DFT results

## trigonal Mo$_2$HfO$_8$ (space group P$\bar{3}$1c, trigonal)
r2SCAN results
E$_f$: -2.57 eV/atom

## Ga$_2$Ru$_5$La$_2$ (space group R$\bar{3}$m, rhombohedral)
r2SCAN results
E$_f$: -0.30 eV/atom

## Ru$_{14}$B$_9$ (space group P6$_3$/mmc, hexagonal)
r2SCAN results
E$_f$: -0.24 eV/atom

## RhPtLiO$_4$ (space group P2$_1$/m, monoclinic)
r2SCAN results
E$_f$: -1.13 eV/atom

## Pd$_3$FeV$_2$ (space group P4/mmm, tetragonal)
r2SCAN results
E$_f$: -0.12 eV/atom

## Ca2NiAu (space group P-1)
r2SCAN results
E$_f$: -0.44 eV/atom

## RhTa (space group Pmma, orthorhombic)
r2SCAN results
E$_f$: -0.47 eV/atom

## ZrMgSb (space group P4/nmm, tetragonal)
r²SCAN+rVV10 results
E$_f$: -0.64 eV/atom

## Zn$_{11}$Mg$_3$O$_{14}$ (space group Cm, monoclinic)
r²SCAN+rVV10 results
E$_f$: -1.93 eV/atom

## Nb$_{19}$Rb$_4$O$_{49}$ (space group Immm, orthorhombic)
r2SCAN results
E$_f$: -2.86 eV/atom

## PbHg$_2$Hf$_3$Sc$_3$B$_8$N (space group P31m, trigonal)
r2SCAN results
E$_f$: -0.92 eV/atom

## Ru$_2$B$_3$ (space group P6$_3$/mmc, hexagonal)
r2SCAN results
E$_f$: -0.36 eV/atom